Simulation summary

| crystal | symmetry | case | method | remark | result |
|---|---|---|---|---|---|
| Mg2Si | Fm-3m, cubic | shear strain of +4.5% between the [001] and [110] directions | DFT-r2SCAN | - | energy relative to the unstrained cell 6.800 meV/atom; shear stress 2.289 GPa |
| Sc3TiIn4 | I4/mmm, tetragonal | - | SevenNet-l3i5 (machine-learned potential) | - | bulk modulus 75 GPa |
| TiCu3 | Pmmn, orthorhombic | -1% strain applied along the [010] axis | WC | - | density of states within about 0.2 eV of the Fermi level 0.665 states/eV per atom |
| KClF2 | R-3m, rhombohedral | - | MS1 | - | energy of formation -1.73 eV/atom |
| NiCu3Ag2 | P-3m1, trigonal | +2% strain applied along the [0001] axis | PET-OMAD-S (machine-learned potential) | - | volume 13.2 Å³/atom |
| PbGe2SeTe2 | P3m1 | - | SCAN+rVV10 | - | energy of formation -0.20 eV/atom |
| Pb5ZnS5Te | Cm | - | DFT-PBEsol | - | hole mass (harmonic mean over directions) 0.267 m_e |
| L12 Fe3Ga | - | - | LAK | - | net moment 1.94 μB/atom |
| Rh2In2Sn | P-3m1, trigonal | +3% biaxial strain in (0001), no Poisson relaxation | DFT-PBEsol | - | lowest optical phonon at the zone centre (negative if imaginary) 88.91 cm⁻¹ |
| Ru7Rh | Fmm2 | - | MACE-MPA-0 (machine-learned potential) | - | energy of formation 0.00 eV/atom |
| CsRbSe | P4/nmm, tetragonal | - | sX-LDA | - | computed smallest direct gap 2.399 eV; hole mass (harmonic mean over directions) 1.325 m_e |
| CuGa2AsSeS | C222_1, orthorhombic | - | DFT-PBEsol | - | shear modulus (Hill average) 35.75 GPa; Young's modulus (Hill average) 92.41 GPa; highest zone-centre vibration of the computed cell 332.1 cm⁻¹; energy of mixing from CuGa2AsSe2 and CuGa2AsS2 in the I-4m2 structure -0.883 meV/atom; Poisson's ratio (Hill average) 0.292; longitudinal speed of sound in a polycrystal 4.851 km/s |
| AgNa2BiBr6 | R3 | - | PET-MAD-S 1.6 (machine-learned potential) | - | shear modulus (Hill average) 6.69 GPa; Young's modulus (Hill average) 18.29 GPa; elastic constant C11 31.54 GPa; elastic constant C12 18.35 GPa; elastic constant C13 18.92 GPa; elastic constant C33 30.62 GPa |
| MgHgTe2 | I-42d, tetragonal | - | DFT-PBEsol | without LO-TO splitting | top optical phonon 253 cm-1 |
| NbPd2Zn3 | P4mm | - | rVV10 | - | density of states within about 0.2 eV of the Fermi level 0.498 states/eV per atom |
| MoTaW4 | Cmmm, orthorhombic | - | EAM (force field) | - | bulk modulus 279 GPa |